HSE06 predicts that a vacancy of Hf in monoclinic HfO2 (space group P21/c) (charge +1, spin 1/2, about C1 symmetry, nucleus: Hf with 7 O at 2.04 to 2.22 Å, 2.22 Å from the atom with the most spin) (remark: a lower, rearranged state exists; the state is in doubt; the isotropic part lacks core polarization) has a ¹⁷⁷Hf isotropic hyperfine parameter a_iso of -11.3 MHz and a ¹⁷⁷Hf dipolar HFC A_dip (A∥ = A_iso + 2A_dip) of -0.71 MHz.